cubic CoSiTa (F-43m) | SevenNet-l3i5 (machine-learned potential) | lowest optical phonon at the zone centre (negative if imaginary) 212.4 cm⁻¹
MgScSn6 (P4/mmm) | PBEsol | lowest optical phonon at the zone centre (negative if imaginary) 51.18 cm⁻¹
tetragonal Ge4O5Sn (I4) | MACE-MPA-0 (machine-learned potential) | lowest optical phonon at the zone centre (negative if imaginary) -173.7 cm⁻¹
orthorhombic LaLiSSrTe2 (Cmcm) | PET-OMAD-S (machine-learned potential) | lowest optical phonon at the zone centre (negative if imaginary) 46.72 cm⁻¹
rhombohedral GeLi3Mg4 (R-3m) | PET-MAD-S 1.6 (machine-learned potential) | lowest optical phonon at the zone centre (negative if imaginary) 89.14 cm⁻¹
Fe5Pt4Ni (Pmmm) | EAM (force field) | lowest optical phonon at the zone centre (negative if imaginary) 27.84 cm⁻¹
RaSnH6 (R-3) | PET-MAD-S 1.6+D3(BJ) (machine-learned potential) | lowest optical phonon at the zone centre (negative if imaginary) 100.7 cm⁻¹
tetragonal FeW4 (I4/m) | MACE-MPA-0 (machine-learned potential) | lowest optical phonon at the zone centre (negative if imaginary) 112.5 cm⁻¹
tetragonal Cu9FeTi2 (P4/mmm) | r²SCAN (remark: doubtful) | lowest optical phonon at the zone centre (negative if imaginary) -208.1 cm⁻¹
cubic InMgPdZr (F-43m) | PET-OMat-S (machine-learned potential) | lowest optical phonon at the zone centre (negative if imaginary) 69.22 cm⁻¹
rhombohedral CTa2Zn (R-3m) | PBEsol | lowest optical phonon at the zone centre (negative if imaginary) 117.1 cm⁻¹
triclinic C14H14N4O4 (P-1), P = 4 GPa | rVV10 | lowest optical phonon at the zone centre (negative if imaginary) 101.1 cm⁻¹
orthorhombic Ca3NP2Sc (Immm) | MACE-MPA-0+D3(BJ) (machine-learned potential) | lowest optical phonon at the zone centre (negative if imaginary) 103.1 cm⁻¹
triclinic C24H10F24N10Ir2 (P-1) | r2SCAN+rVV10 | lowest optical phonon at the zone centre (negative if imaginary) 26.28 cm⁻¹
Bi2BrClO2, nanosheet, under an in-plane biaxial strain of +2% | SevenNet-l3i5+D3(BJ) (machine-learned potential) | lowest optical phonon at the zone centre (negative if imaginary) 49.28 cm⁻¹
trigonal BeSeTe2Zn2 (P3m1) | PET-OMAD-S (machine-learned potential) | lowest optical phonon at the zone centre (negative if imaginary) 40.22 cm⁻¹
tetragonal AsLaPt2 (I-42d) | PBEsol | lowest optical phonon at the zone centre (negative if imaginary) -27.73 cm⁻¹
MgHg5S6 (C222) | BEEF-vdW | lowest optical phonon at the zone centre (negative if imaginary) 17.53 cm⁻¹
MgErIr4 (F-43m) | MACE-MPA-0 (machine-learned potential) | lowest optical phonon at the zone centre (negative if imaginary) 47.25 cm⁻¹
Ti4ZnCd (Pmmn) | MACE-MPA-0 (machine-learned potential) | lowest optical phonon at the zone centre (negative if imaginary) 78.34 cm⁻¹
Pt2Al3 (P-3m1), +2.4% uniaxial strain along [0001] | r²SCAN | lowest optical phonon at the zone centre (negative if imaginary) 109.7 cm⁻¹
Ti3Cu (Pm-3m) | vdW-DF-cx | lowest optical phonon at the zone centre (negative if imaginary) 148.4 cm⁻¹
trigonal F6Na2Ti (P-31m) | PBEsol | lowest optical phonon at the zone centre (negative if imaginary) 40.83 cm⁻¹ | mean electronic relative permittivity 2.231 | long-wavelength refractive index (mean over directions) 1.494 | birefringence (extraordinary less ordinary index) 0.014; vs observed: F6Na2Ti (hexagonal, P321): refractive index = 1.419 (at 589 nm, in the basal plane)
monoclinic Co5Pt2 (C2/m) | EAM (force field) | lowest optical phonon at the zone centre (negative if imaginary) 81.15 cm⁻¹